Simulation summary

When neutral V_Se (site 1 of 4) in Mg3Al2Se6 in R3, #146 (33-atom simulation cell) is calculated with r2SCAN meta-GGA, the average nearest-neighbor outward relaxation at the defect site is -0.312 Å and the maximum displacement of a host atom from its unrelaxed position is 0.467 Å.